Calculated properties

According to r2SCAN, vacancy-mediated Bi diffusion in rhodium aluminide (RhAl) [Pm-3m, no. 221] (replacing aluminum, with an aluminum-site vacancy as its partner) (remark: not checked against measurements; an upper bound; activation energies built on it missed their lab check) has a migration barrier in all three dimensions of 2.32 eV and an E_saddle,max (solute hops) − E_min (solute–vacancy pair) of 1.79 eV.
At the HSE06 level, the (Zr_Si–V_Si) defect complex in quartz (silica) [P3₂21, no. 154] (spin state with total moment 0 μB for defect charge 0 and 1 μB for defect charge -1) (remark: a lower electronic state was found; the carrier changes its orbital on the way; one vibration describes it poorly; from an extrapolated curve; such barriers missed their lab check, and real ones can be far lower) shows a ΔE_b for electron capture, q = 0 (classical, from potential energy curves along the configuration coordinate) of 0.00 eV.
According to RPBE on r2SCAN geometries, a primary knock-on nitrogen atom in gallium nitride (GaN) [P6₃mc, no. 186] (wurtzite phase, 74 eV PKA bonded to 4 Ga, 192 atoms, T = 0 K, launched ~3° off [000-1] and 3° off the vector to a bonded neighbor, aimed to miss the Ga atom 1.9 Å ahead by 0.1 Å, one MD run) (remark: not checked against measurements; the pseudopotentials are a few % off in the closest collision) has a maximum potential energy along the trajectory relative to the perfect crystal of 60.91 eV.
At the r2SCAN+rVV10 level, a gain peak (mostly the bend of NH bonded to two Si; the higher in wavenumber of 2 such) in the infrared difference spectrum (after less before, reacting groups only, field normal to the surface, 20 cm-1 line width) of the step N-H* + SiCl4 → N-SiCl3* + HCl on β-Si₃N₄(0001) with surface densities of 6.0 nm⁻² for NH₂ and 6.0 nm⁻² for NH (cell area 1.5 nm²) (remark: such values missed their lab check in r2SCAN+rVV10; the product may have lower forms) shows a harmonic frequency of 1289 1/cm.
At the HSE06 level, the (N_Ge–Oᵢ) defect complex in germanium (Ge) (at the measured lattice, charge 0, spin 1/2, about C1 symmetry, nucleus: O with 2 Ge at 1.77 to 1.80 Å, part of the defect, 3.48 Å from the atom with the most spin) (remark: rough, as it's sensitive to the k-mesh) shows a ¹⁷O HFC principal value A_ii (lowest in magnitude) of -1.84 MHz, a principal component of A(¹⁷O) with the second-largest magnitude of -2.01 MHz, a largest-magnitude principal value of the ¹⁷O hyperfine tensor of -4.16 MHz and a core correction A_1c to the ¹⁷O Fermi-contact hyperfine coupling of 0.47 MHz.
According to r2SCAN, an O atom (bonded to 3 Ga; 2.59 Å from the defect) (the lower in coupling of 2 such) at an O vacancy holding one H (charge -1; as H on metal; the missing O was bonded to 3 Ga; nearest metals Ga at 1.9 Å, Ga at 2.0 Å, Ga at 2.2 Å, Ga at 3.0 Å and Ga at 3.2 Å) in Ga₂O₃ in the amorphous phase (remark: such values missed their lab check; a learned potential made the glass; metals trap two of the electrons) has a C_Q (e²qQ/h) of ¹⁷O of 4.97 MHz and an EFG asymmetry parameter η of 0.45.
At the r2SCAN molecular dynamics level, the recoil ejection of O from the surface of initially bare cubic TaN(100), then modified (added O: 7.8 per nm²) (T = 0 K, cell area A = 0.77 nm², E_recoil = 11.1 eV, outward and ⊥ surface, outermost O bound to 2 substrate Ta atoms, single trajectory) shows an attractive force drawing O back to the surface after 4.75 fs of 4.57 eV/Å, an attractive force drawing O back to the surface after 10.06 fs of 5.74 eV/Å, an attractive force drawing O back to the surface after 15.41 fs of 4.44 eV/Å, an attractive force drawing O back to the surface after 23.36 fs of 2.05 eV/Å, an attractive force drawing O back to the surface after 32.78 fs of 1.22 eV/Å and an attractive force drawing O back to the surface after 43.34 fs of 0.71 eV/Å.
According to ωB97M-V/SMD//B3LYP-D4 with 12 explicit outer waters, [Co(C₆H₈N₃O₂)(H₂O)₃]⁺ in aqueous solution (octahedral, quartet, ligand bound by 1 amine N, 1 carboxyl O and 1 ring N, protonated at ring N; ligand, in any protonation state: L-histidinate) has a net intrinsic atomic orbital charge of the outer-sphere water molecules of 0.06 e.
According to r2SCAN molecular dynamics, the recoil ejection of Br from the surface of initially clean Ru(0001) with 1.3 Br atoms added per nm² (T = 0 K, cell area A = 0.76 nm², outward recoil ⊥ surface, outermost Br bound to 3 substrate Ru atoms) (remark: this method missed its lab check on differences between elements' cohesive energies; from the kinematics of one elastic head-on hit from behind, so not a sputtering threshold) has a lowest helium ion kinetic energy that can impart the threshold recoil of 20.9 eV, a lowest neon ion kinetic energy that can impart the threshold recoil of 5.91 eV, a lowest argon ion kinetic energy that can impart the threshold recoil of 4.28 eV, a lowest krypton ion kinetic energy that can impart the threshold recoil of 3.81 eV, a lowest xenon ion kinetic energy that can impart the threshold recoil of 4.04 eV and an electron energy at which the maximum energy transfer T_max equals the threshold recoil energy of 124 keV.
At the LAK on r2SCAN geometries level, an O atom (bonded to 3 In; 3.31 Å from the defect) at interstitial H (charge -1; as a hydroxyl; nearest metals Zn at 2.4 Å, In at 2.5 Å, Zn at 2.6 Å, In at 2.8 Å and In at 3.1 Å) in amorphous indium zinc oxide with an atomic In:Zn ratio of 2:1 (remark: such values missed their lab check; a learned potential made the glass; metals trap two of the electrons, and in HSE06 such forms are almost never as stable as charge +1; includes a lasting rearrangement of the glass) shows a C_Q (e²qQ/h) of ¹⁷O of 3.90 MHz.
According to PBE0-D3(BJ) on r2SCAN+rVV10 geometries, the reaction Ti-O + NH3 → Ti-NH2 + H-O of one molecule with one Ti-O bond in amorphous SrTiO3 (at one 1.83 Å bond picked as typical, with the attacked Ti bonded to 5 O, and the leaving O to 2 Ti and 2 Sr at angles of 90°, 94° and 129° to the bond) (remark: a learned potential made the glass) has a calculated E_g (Γ point, unreacted cell without the molecule) of 5.65 eV and a calculated Γ–Γ gap of the periodic cell at the reactant-complex geometry of 5.61 eV.
According to TASK on r2SCAN geometries, 0.781 at.% S-substituted Ge (Fd-3m, impurity density 3.4×10²⁰ cm⁻³) (neutral dopants arranged periodically, fixed undoped r2SCAN cell, without spin-orbit interaction, E_c evaluated at L) (remark: not checked against measurements; its carriers are neither clearly free nor bound) has an energy shift on doping of the lowest component of the split conduction band minimum of -0.671 eV, a spectral weight of the lowest level of the split conduction band edge of 8 %, a doping-induced energy shift of the second level from the bottom of the split CB edge manifold of -0.027 eV, a spectral weight of the second-lowest sublevel of the split CBM of 73 %, a doping-induced conduction band edge shift ΔE_c for the third split level from the bottom of 0.213 eV and a SW of the third-lowest conduction-band-edge sublevel of 9 %.
According to r2SCAN+rVV10, a surface Hf atom (bonded to 6 O, and to F of the adsorbate; 1.6 Å below the adsorbate-free surface's top heavy atom; one of 3 alike) beside the adsorbed product of the step WF5* → WF4* + F* (earlier: WF6 dissociates at its bond to F) on clean monoclinic HfO₂(-111) surface (at a coverage of 0.76/nm²) (remark: the product may have lower forms) has a shortest Hf–O bond length of 2.02 angstrom, a largest bonded Hf–O distance of 2.22 angstrom and a distance from surface Hf to the bonded F atom of the adsorbate of 2.11 angstrom.
According to rev-vdW-DF2//r2SCAN+rVV10, the reaction As4(g) → As4* (adsorption of a growth species) on bare (111)B face of GaAs reconstructed with 2×2 periodicity (1.66 nm² surface cell) (remark: not checked against measurements) has an adsorption energy E_ads (negative if bound) of -0.53 eV.
At the TASK level, H interstitial near the interface between HfO₂ and In-terminated InAs(001) (1.8 Å into the InAs from interface 1, the upper cation-terminated (001) face of InAs against HfO2, bonded to 1 O at charge +1, bonded to 1 In at charge -1) (remark: one site in one model; one charge is only metastable; its depth differs with its charge; the same calculation in HSE06 missed its lab check) shows an ε(+1/0) − E_VBM, InAs of 2.24 eV and an ε(+1/-1) − E_VBM, InAs of 1.19 eV.
At the r2SCAN level, Ia-3 In₂O₃ with 9.5×10²⁰ S atoms/cm³ occupying 2.08% of the O positions (without spin-orbit coupling, periodic arrangement of neutral dopant atoms, undoped bulk r2SCAN cell dimensions) (remark: not checked against measurements) shows a shift caused by doping in the lowest of the levels split from the top of the valence band of -0.082 eV, a VBM spectral weight (lowest split component) of 18 %, a doping-induced shift of the second-lowest VBM-derived level of 0.001 eV and a spectral weight of the second-lowest sublevel of the split valence band edge of 69 %.
At the optB88-vdW//rev-vdW-DF2 level, the reaction Rh(acac)(cod)* → Rh(cod)* + acac* on Rh(111) precovered with 5.1 O per nm² (1.57 nm² cell, acac: acetylacetonate, cod: 1,5-cyclooctadiene) (remark: the same calculation in rev-vdW-DF2 missed its lab check on clean surfaces' barriers; DFT didn't follow the whole path) shows an activation barrier relative to the adsorbed reactant of 0.30 eV and an E_a,app (from the gas-phase reactant) of -1.70 eV.
According to transition-state theory with Eckart tunneling on CCSD(T)//ωB97X-D3(BJ), the gas-phase abstraction reaction of Br atoms with SiH₂I₂ to give SiHI₂ and HBr (remark: this method's rates of abstraction were about tenfold off measurements; overstated, as the saddle lies below the reactants; its basis overbinds saddles with such heavy atoms, so the barrier is probably too low) has a log₁₀ of the rate coefficient in cm³ molecule⁻¹ s⁻¹ at 100 °C in the high-pressure limit of -11.0, a log₁₀ of the rate coefficient in cm³ molecule⁻¹ s⁻¹ at 200 °C in the high-pressure limit of -11.0, a log₁₀ of the rate coefficient in cm³ molecule⁻¹ s⁻¹ at 300 °C in the high-pressure limit of -11.0 and a log₁₀ of the rate coefficient in cm³ molecule⁻¹ s⁻¹ at 400 °C in the high-pressure limit of -11.0.
At the TASK on r2SCAN geometries level, antimony-doped TiO₂ in the anatase (I41/amd) structure (Sb on 1.56% of Ti sites, 4.6×10²⁰ Sb atoms per cm³) (without spin-orbit coupling, periodic arrangement of neutral dopant atoms, undoped bulk r2SCAN cell dimensions) (remark: not checked against measurements) shows a Fermi level relative to the conduction band minimum in the rigid-band model of the undoped host with the same number of electrons of 0.202 eV and a density of states at the Fermi energy for a rigid-band model of the pristine host with equal electron density of 3.8e+21 per eV per cm³.
At the r2SCAN-D4//ωB97X-D3(BJ) level, gaseous AlMe2(hmds) (name: (bis(trimethylsilyl)amido)dimethylaluminium) (remark: not checked against measurements) shows an adiabatic ionization energy (AIE) of 7.59 eV.
According to rev-vdW-DF2, the reaction Al(CH3)2Cl* → Al(CH3)2* + Cl* on Al-terminated RuAl(100) precovered with 2.5 acac per nm² (1.61 nm² cell, acac: acetylacetonate) (remark: this method missed its lab check on clean surfaces' barriers; the saddle has no imaginary mode on a rigid slab; it binds differently on the clean surface; the clean surface's cell may differ in width) has a difference in gas-referenced transition-state energy between the covered and clean surfaces (covered − clean) of 0.47 eV.
According to HSE06, the (N_O–V_O) defect complex in cubic yttrium oxide (charge 0, spin 1/2, about C1 symmetry, nucleus: N with 4 Y at 2.20 to 2.28 Å, part of the defect, 4.51 Å from the atom with the most spin) has an a_iso(¹⁴N) of 3.54 MHz, a nitrogen-14 anisotropic hyperfine parameter (A∥ − a)/2 of 1.18 MHz, a quadrupolar coupling constant C_Q for nitrogen-14 of -0.61 MHz, an EFG asymmetry parameter η of 0.52, a spin-up minus spin-down electron count in the atom's Voronoi cell of 0.031 electrons and a N_s↑ − N_s↓ in the atom's PAW sphere of 0.001 electrons.
According to PBEsol on r2SCAN geometries, interstitial Mg in amorphous SnO₂ (E_F − E_VBM = E_g/2) (remark: not checked against measurements; a learned potential made the glass) has a lowest-energy charge state of 2 e.
At the r2SCAN level, interstitial Ir in 4H-SiC [P63mc] (4H polytype, charge +1) shows a mean Bader charge on 2 C atoms at 3.0 Å from the defect centre of -2.70 e, a mean Bader charge on 2 C atoms at 3.2 Å from the defect centre of -2.74 e, a QTAIM charge of a single C atom 3.3 Å away from the defect centre of -2.73 e and a QTAIM charge of a single Si atom 3.3 Å away from the defect centre of 2.73 e.
According to optB86b-vdW on r2SCAN geometries, the Ag_C defect in dimolybdenum carbide (Mo₂C) [Pbcn, no. 60] (chemical potentials bounded by the elemental phases or spontaneous vacancy formation, competing compounds not considered) (remark: not checked against measurements) has a defect formation energy of dissolved Ag, Mo-rich chemical potentials, bulk Ag reference of 6.71 eV and a defect formation energy of dissolved Ag, C-rich chemical potentials, bulk Ag reference of 7.27 eV.
According to RPBE, aluminum arsenide (AlAs) [F-43m, no. 216] (shear plane (110), shear direction [1-10], remaining stresses zero) has a true shear stress τ at γ = 21% of 4.92 GPa, a true shear stress τ at γ = 24.5% of 5.47 GPa, a true shear stress τ at γ = 28% of 5.94 GPa, a true shear stress τ at γ = 31.5% of 6.33 GPa, a true shear stress τ at γ = 35% of 6.50 GPa and a true shear stress τ at γ = 38.5% of 6.57 GPa.
According to r2SCAN, one Cl atom captured by the N monovacancy in Ti₂AlN [P6₃/mmc, no. 194] (Cl coordinated by 6 Ti) (remark: not checked against measurements) has a vacancy trapping energy of interstitial chlorine neglecting zero-point energy (positive when trapping is favorable) of 2.46 eV and an E_b of interstitial Cl to the vacancy (with ZPE, E_b > 0 for attraction) of 2.44 eV.
At the r2SCAN+rVV10 level, a C atom (bonded to 3 H and N; 2.0 Å above the adsorbate-free surface's top heavy atom; one of 2 alike) of intact adsorbed HfCp(NMe2)3 on hydroxylated anatase TiO₂(001) at a terminal OH coverage of 4.7 nm⁻² (at a coverage of 0.78/nm²) (remark: the real surface's full reconstruction is left out; at best metastable, as a reacted form is lower) shows a shortest C–H bond length of 1.09 angstrom, a largest bonded C–H distance of 1.10 angstrom and a carbon–nitrogen bond length of 1.45 angstrom.
According to LAK on r2SCAN geometries, a Ga atom (bonded to 5 O; 3.76 Å from the defect) at an O vacancy (charge +2; the missing O was bonded to 2 Ga and 1 Zn; nearest metals Ga at 1.6 Å, Ga at 2.4 Å, Zn at 2.8 Å, Ga at 3.4 Å and Ga at 3.6 Å) in amorphous gallium zinc oxide with an atomic Ga:Zn ratio of 5:1 (remark: such values missed their lab check; a learned potential made the glass; the sign means little, as η is near 1) has a ⁷¹Ga QCC (C_Q) of -13.8 MHz.
At the collision-limit rate theory on PBE0-D3(BJ)//ωB97X-D3(BJ) level, the gas-phase reaction RuHCl(CO)₃ + H₂ → RuH₂(CO)₃ + HCl (remark: the same calculation in ωB97M-V missed its lab check on rates; no saddle was found, and the real rate may be far lower) shows a log10 of the upper-bound bimolecular rate constant in cm³/(molecule·s) at 100 °C (high-pressure limit) of -18.8, a log10 of the upper-bound bimolecular rate constant in cm³/(molecule·s) at 200 °C (high-pressure limit) of -16.5, a log10 of the upper-bound bimolecular rate constant in cm³/(molecule·s) at 300 °C (high-pressure limit) of -14.9 and a log10 of the upper-bound bimolecular rate constant in cm³/(molecule·s) at 400 °C (high-pressure limit) of -13.9.
According to r2SCAN+rVV10//rev-vdW-DF2, the reaction COOH* → CO2* + H* on Si/Ti-terminated C54-TiSi2(131) (axes a < b < c) (remark: the same calculation in rev-vdW-DF2 missed its lab check) has an activation barrier relative to the adsorbed reactant of 0.48 eV.
At the r2SCAN ΔSCF on r2SCAN+rVV10 geometries level, a Cl atom (in ClMoO2; bonded to Mo) of reacted MoO2Cl2 (split into ClMoO2 (on O and Zr) and Cl (on Zr)) on clean monoclinic ZrO₂(001) surface (at a coverage of 0.93/nm²) (remark: its lab check passed, but had no case like this; the surface is metastable, as it has a lower form; other products may be lower) shows a Cl 2p3/2 binding energy (referenced to the vacuum level of the adsorbate-free surface, calibrated to one measured line) of 204.80 eV.